When HfZrFe4 (F-43m) is calculated with r²SCAN, the C11 is 245 GPa, the C12 is 93.8 GPa and the C44 is 102 GPa.
We ran r²SCAN on Sc3AgC (Imma) and found that its electric field gradient V_zz at Ag is -6.17 ×10²¹ V/m², its electric field gradient asymmetry η at the silver nucleus is 0.12, its electric field gradient V_zz at C is -0.21 ×10²¹ V/m² and its electric field gradient asymmetry η at the carbon nucleus is 0.01.
When Hg2SnBr6 (P-1) is calculated with r2SCAN + SOC, the valence-band spin-splitting energy is 0.00 meV, the spin-splitting parameter α of the valence band is 0.00 eV Å, the conduction-electron spin splitting is 0.00 meV and the SOC-induced spin-splitting parameter α (conduction band) is 0.00 eV Å.
We ran r²SCAN on TiIr₃B₄ (titanium iridium boride) (P6₃/m, No. 176) and found that its absorption cross section per particle volume (C_abs/V) for a small sphere immersed in water, 400 to 700 nm is 8.8 μm²/μm³ and its absorption cross section per particle volume (C_abs/V) for a small sphere immersed in water, 700 to 1350 nm is 3.9 μm²/μm³.
When Mg2Au2Al3 (C2/m) is calculated with r²SCAN, the 5d orbital population per Au atom (occupied states) is 9.6, the normalized first moment of the occupied Au 5d projected density of states about E_F is -6.18 eV, the 3p orbital population per Al atom (occupied states) is 2.7 and the normalized first moment of the occupied Al 3p projected density of states about E_F is -3.88 eV.
We ran r²SCAN on CoSb2 (Pnnm) and found that its modulus of the antimony nuclear quadrupole coupling e²Qq/h is 263 MHz and its highest Sb NQR frequency is 77.2 MHz.
When CaNiPdO4 (Imma) is calculated with HSE, the theoretical E_g is 1.79 eV.
We ran r²SCAN on Ca₂ZnPb intermetallic (Fm3̄m, No. 225) and found that its theoretical E_g is 0.00 eV.